Simulation summary

GeH4 adsorbed on bare Rh(111), coverage 1.01 per nm², reacted: split into GeH (on Rh) and 3 × H (on Rh), 3 Ge-H bonds opened by vdW-DF2 → shortest bond from adsorbate Ge to surface Rh 2.45 Å